Computed values

We ran MACE-MPA-0 (machine-learned potential) on monoclinic Ir5 Ta1 (space group C2/m) and found that its Hill shear modulus is 196.0 GPa, its modulus of elasticity (Hill average) is 500.1 GPa, its Voigt-Reuss-Hill Poisson ratio ν_VRH is 0.276, its v_L (polycrystal) is 5.472 km s⁻¹, its isotropic aggregate V_S is 3.044 km s⁻¹ and its Debye temperature from elastic constants is 409.7 K.
When monoclinic Al1 In3 P3 Sb1 (space group Cm) is calculated with SevenNet-l3i5 (machine-learned potential), the Hill shear modulus is 27.60 GPa, the modulus of elasticity (Hill average) is 71.05 GPa, the Voigt-Reuss-Hill Poisson ratio ν_VRH is 0.287, the hardness (Vickers, empirical estimate) is 4.167 GPa, the v_L (polycrystal) is 4.542 km s⁻¹ and the isotropic aggregate V_S is 2.481 km s⁻¹.
We ran PET-OMAD-S (machine-learned potential) on monoclinic As3 Bi1 Se4 Zr4 (space group Cm) and found that its Hill shear modulus is 48.58 GPa, its modulus of elasticity (Hill average) is 122.0 GPa, its highest Γ-point phonon frequency of the simulation cell is 249.3 cm^-1, its energy of mixing ΔE_mix (reference states: ZrAsSe and ZrBiSe, both in space group Immm) is 3.596 meV per atom, its Voigt-Reuss-Hill Poisson ratio ν_VRH is 0.255 and its v_L (polycrystal) is 4.491 km s⁻¹.
We ran PET-OMAD-S (machine-learned potential) on cubic Mn1 Ta1 (space group Pm-3m) and found that its Hill shear modulus is 100.1 GPa, its modulus of elasticity (Hill average) is 263.1 GPa, its elastic constant C11 is 439.7 GPa, its elastic constant C12 is 135.0 GPa, its elastic constant C44 is 75.06 GPa and its Voigt-Reuss-Hill Poisson ratio ν_VRH is 0.315.
We ran MACE-MPA-0 (machine-learned potential) on tetragonal Al1 Rh1 Ti2 (space group P4/mmm) (remark: doubtful: it relaxed to a cell whose proportions differ from the given one's by over 8%) and found that its Hill shear modulus is 34.72 GPa, its modulus of elasticity (Hill average) is 96.58 GPa, its elastic constant C11 is 159.5 GPa, its elastic constant C12 is 141.4 GPa, its elastic constant C13 is 135.6 GPa and its elastic constant C33 is 187.5 GPa.
We ran MACE-MPA-0 (machine-learned potential) on hexagonal Ag3 Ni2 Ti3 (space group P-62m) and found that its Hill shear modulus is 37.73 GPa, its modulus of elasticity (Hill average) is 101.9 GPa, its elastic constant C11 is 180.0 GPa, its elastic constant C12 is 85.48 GPa, its elastic constant C13 is 87.56 GPa and its elastic constant C33 is 145.5 GPa.
We ran r2SCAN on monoclinic As2 Cs1 F8 Rb1 (space group C2) and found that its Hill shear modulus is 4.40 GPa, its modulus of elasticity (Hill average) is 12.13 GPa, its highest Γ-point phonon frequency of the simulation cell is 647.1 cm^-1, its energy of mixing ΔE_mix (reference states: CsAsF4 and RbAsF4, both in space group C2) is 0.684 meV per atom, its Voigt-Reuss-Hill Poisson ratio ν_VRH is 0.379 and its v_L (polycrystal) is 2.500 km s⁻¹.
When orthorhombic In3 Pd1 Pt2 Zn3 Zr3 (space group Imm2) is calculated with PET-OMAD-S (machine-learned potential), the Hill shear modulus is 27.23 GPa, the modulus of elasticity (Hill average) is 76.30 GPa, the highest Γ-point phonon frequency of the simulation cell is 205.1 cm^-1, the energy of mixing ΔE_mix (reference states: ZrPtZnIn and ZrPdZnIn, both in space group F-43m) is -2.356 meV per atom, the Voigt-Reuss-Hill Poisson ratio ν_VRH is 0.401 and the v_L (polycrystal) is 3.984 km s⁻¹.
We ran MACE-MPA-0 (machine-learned potential) on monoclinic Cu4 K2 Li1 Na1 Se4 (space group C2/m) and found that its Hill shear modulus is 16.50 GPa, its modulus of elasticity (Hill average) is 42.33 GPa, its highest Γ-point phonon frequency of the simulation cell is 202.9 cm^-1, its Voigt-Reuss-Hill Poisson ratio ν_VRH is 0.283, its v_L (polycrystal) is 3.568 km s⁻¹ and its isotropic aggregate V_S is 1.963 km s⁻¹.
We ran SevenNet-0 (machine-learned potential) on Ta5VCN5 (space group P3m1) and found that its Hill shear modulus is 115.7 GPa, its modulus of elasticity (Hill average) is 308.9 GPa, its elastic constant C11 is 478.4 GPa, its elastic constant C12 is 211.2 GPa, its elastic constant C13 is 191.7 GPa and its elastic constant C33 is 683.0 GPa.
When rhombohedral Li1 N1 O1 Pb1 (space group R3m) is calculated with SevenNet-l3i5 (machine-learned potential), the Hill shear modulus is 24.42 GPa, the modulus of elasticity (Hill average) is 64.73 GPa, the elastic constant C11 is 117.0 GPa, the elastic constant C12 is 50.80 GPa, the elastic constant C13 is 32.51 GPa and the elastic constant C33 is 97.08 GPa.
We ran MACE-MPA-0 (machine-learned potential) on trigonal N4 Nb2 V1 Zr1 (space group P3m1) and found that its Hill shear modulus is 155.8 GPa, its modulus of elasticity (Hill average) is 396.7 GPa, its elastic constant C11 is 511.6 GPa, its elastic constant C12 is 160.6 GPa, its elastic constant C13 is 190.5 GPa and its elastic constant C33 is 523.2 GPa.
When tetragonal B1 Ca1 N2 Na1 (space group I-4m2) is calculated with PET-MAD-S 1.6 (machine-learned potential), the Hill shear modulus is 9.25 GPa, the modulus of elasticity (Hill average) is 26.34 GPa, the elastic constant C11 is 81.39 GPa, the elastic constant C12 is 49.92 GPa, the elastic constant C13 is 43.46 GPa and the elastic constant C33 is 85.13 GPa.
When orthorhombic Al1 O8 Sc1 Ta2 (space group Imm2) is calculated with PET-OMat-S (machine-learned potential), the Hill shear modulus is 97.45 GPa, the modulus of elasticity (Hill average) is 251.6 GPa, the Voigt-Reuss-Hill Poisson ratio ν_VRH is 0.291, the v_L (polycrystal) is 6.952 km s⁻¹, the isotropic aggregate V_S is 3.775 km s⁻¹ and the Debye temperature from elastic constants is 557.6 K.
When rhombohedral Rh1 W4 (space group R-3m) is calculated with MACE-MPA-0 (machine-learned potential), the Hill shear modulus is 90.07 GPa, the modulus of elasticity (Hill average) is 242.3 GPa, the elastic constant C11 is 403.9 GPa, the elastic constant C12 is 216.1 GPa, the elastic constant C13 is 173.1 GPa and the elastic constant C33 is 414.5 GPa.
We ran PBEsol on tetragonal Al1 As1 Ga4 Sb4 (space group I-4m2) and found that its Hill shear modulus is 31.63 GPa, its modulus of elasticity (Hill average) is 79.38 GPa, its elastic constant C11 is 102.0 GPa, its elastic constant C12 is 20.84 GPa and its elastic constant C13 is 39.32 GPa.
We ran MACE-MPA-0 (machine-learned potential) on tetragonal Ag1 Al3 Ni1 Pt1 (space group P4mm) (remark: doubtful: it relaxed to a cell whose proportions differ from the given one's by over 8%) and found that its Hill shear modulus is 37.84 GPa, its modulus of elasticity (Hill average) is 103.0 GPa, its elastic constant C11 is 174.4 GPa, its elastic constant C12 is 103.5 GPa, its elastic constant C13 is 104.8 GPa and its elastic constant C33 is 148.1 GPa.
We ran PET-OMAD-S (machine-learned potential) on rock-salt silver bromide and found that its Hill shear modulus is 9.37 GPa, its modulus of elasticity (Hill average) is 26.48 GPa, its elastic constant C11 is 74.31 GPa, its elastic constant C12 is 38.92 GPa, its elastic constant C44 is 5.94 GPa and its Voigt-Reuss-Hill Poisson ratio ν_VRH is 0.413. Experimentally, it has a shear modulus of 8.78 GPa (rock salt, single crystal, 300 K, Hill average of measured single-crystal constants, ultrasonic pulse), a Young's modulus of 24.7 GPa, a C11 of 56.1 GPa (NaCl type, single crystal, 300 K), a C12 of 33 GPa (rock-salt, single crystal, 300 K), a C44 of 7.3 GPa (single crystal, 298 K) and a Poisson's ratio of 0.398 (rock salt, 298 K, Hill average of single-crystal constants, ultrasonic pulse).
When rhombohedral Mo2 Ti3 (space group R-3m) is calculated with EAM (force field), the Hill shear modulus is 67.55 GPa, the modulus of elasticity (Hill average) is 175.4 GPa, the elastic constant C11 is 257.3 GPa, the elastic constant C12 is 103.4 GPa, the elastic constant C13 is 78.73 GPa and the elastic constant C33 is 268.0 GPa.
When cubic BaTiF6 (barium hexafluorotitanate) (space group Fm-3m) is calculated with PBEsol, the Hill shear modulus is 15.55 GPa, the modulus of elasticity (Hill average) is 41.85 GPa, the elastic constant C11 is 114.0 GPa, the elastic constant C12 is 10.69 GPa and the elastic constant C44 is 4.82 GPa.
When monoclinic Ag1 Au1 Pd2 (space group P2/m) is calculated with EAM (force field), the Hill shear modulus is 39.28 GPa, the modulus of elasticity (Hill average) is 109.2 GPa, the Voigt-Reuss-Hill Poisson ratio ν_VRH is 0.390, the v_L (polycrystal) is 3.990 km s⁻¹, the isotropic aggregate V_S is 1.695 km s⁻¹ and the Debye temperature from elastic constants is 227.7 K.
We ran PET-OMat-S (machine-learned potential) on orthorhombic Mo2 Ti1 (space group Cmmm) and found that its Hill shear modulus is 30.86 GPa, its modulus of elasticity (Hill average) is 87.83 GPa, its Voigt-Reuss-Hill Poisson ratio ν_VRH is 0.423, its v_L (polycrystal) is 5.247 km s⁻¹, its isotropic aggregate V_S is 1.915 km s⁻¹ and its Debye temperature from elastic constants is 258.1 K.
When hexagonal Mo3 N4 Ti1 (space group P-6m2) is calculated with PET-OMAD-S (machine-learned potential), the Hill shear modulus is 204.0 GPa, the modulus of elasticity (Hill average) is 503.9 GPa, the elastic constant C11 is 553.0 GPa, the elastic constant C12 is 181.2 GPa, the elastic constant C13 is 181.3 GPa and the elastic constant C33 is 669.5 GPa.
We ran PET-MAD-S 1.6 (machine-learned potential) on tetragonal Ag1 Se2 Y1 (space group P-421m) and found that its Hill shear modulus is 28.66 GPa, its modulus of elasticity (Hill average) is 73.32 GPa, its elastic constant C11 is 89.95 GPa, its elastic constant C12 is 39.20 GPa, its elastic constant C13 is 39.84 GPa and its elastic constant C33 is 80.97 GPa.
When ZrTaMo2 (space group Fm-3m) is calculated with MACE-MPA-0 (machine-learned potential), the Hill shear modulus is 35.45 GPa, the modulus of elasticity (Hill average) is 100.8 GPa, the elastic constant C11 is 349.4 GPa, the elastic constant C12 is 145.7 GPa, the elastic constant C44 is 14.19 GPa and the Voigt-Reuss-Hill Poisson ratio ν_VRH is 0.421.
When monoclinic Pd2 Pt1 Sn4 (space group C2/m) is calculated with MACE-MPA-0 (machine-learned potential), the Hill shear modulus is 29.52 GPa, the modulus of elasticity (Hill average) is 80.09 GPa, the highest Γ-point phonon frequency of the simulation cell is 179.2 cm^-1, the energy of mixing ΔE_mix (reference states: Pd3Sn4 and Pt3Sn4, both in space group C2/m) is -16.11 meV per atom, the Voigt-Reuss-Hill Poisson ratio ν_VRH is 0.357 and the v_L (polycrystal) is 3.665 km s⁻¹.
We ran MACE-MPA-0 (machine-learned potential) on trigonal Li1 S1 Tl1 (space group P3m1) and found that its Hill shear modulus is 7.07 GPa, its modulus of elasticity (Hill average) is 18.45 GPa, its elastic constant C11 is 42.50 GPa, its elastic constant C12 is 14.70 GPa, its elastic constant C13 is 9.28 GPa and its elastic constant C33 is 13.99 GPa.
We ran PBEsol on LiY2AuO2Te2 (space group P-4m2) and found that its Hill shear modulus is 35.72 GPa, its modulus of elasticity (Hill average) is 92.41 GPa, its elastic constant C11 is 144.4 GPa, its elastic constant C12 is 49.98 GPa and its elastic constant C13 is 48.31 GPa.
We ran SevenNet-0+D3(BJ) (machine-learned potential) on monoclinic Bi1 S1 Sb1 Se2 (space group C2/m) and found that its Hill shear modulus is 13.62 GPa, its modulus of elasticity (Hill average) is 36.69 GPa, its highest Γ-point phonon frequency of the simulation cell is 239.5 cm^-1 and its Voigt-Reuss-Hill Poisson ratio ν_VRH is 0.347.
When triclinic Ca1 Mg3 N6 Ta2 (space group P1) is calculated with PET-OMat-S (machine-learned potential), the Hill shear modulus is 47.61 GPa, the modulus of elasticity (Hill average) is 125.2 GPa, the Voigt-Reuss-Hill Poisson ratio ν_VRH is 0.315, the v_L (polycrystal) is 5.708 km s⁻¹, the isotropic aggregate V_S is 2.969 km s⁻¹ and the Debye temperature from elastic constants is 407.3 K.
When monoclinic Ge1 Mg1 O8 Sb2 (space group C2/m) is calculated with MACE-MPA-0+D3(BJ) (machine-learned potential), the Hill shear modulus is 36.26 GPa, the modulus of elasticity (Hill average) is 93.71 GPa, the Voigt-Reuss-Hill Poisson ratio ν_VRH is 0.292, the v_L (polycrystal) is 4.859 km s⁻¹, the isotropic aggregate V_S is 2.632 km s⁻¹ and the Debye temperature from elastic constants is 377.9 K.
When orthorhombic Cd2 Hg2 Se1 Te3 (space group Fmm2) is calculated with optPBE-vdW, the Hill shear modulus is 11.23 GPa, the modulus of elasticity (Hill average) is 30.50 GPa, the Voigt-Reuss-Hill Poisson ratio ν_VRH is 0.358, the v_L (polycrystal) is 2.821 km s⁻¹, the isotropic aggregate V_S is 1.327 km s⁻¹ and the Debye temperature from elastic constants is 135.4 K.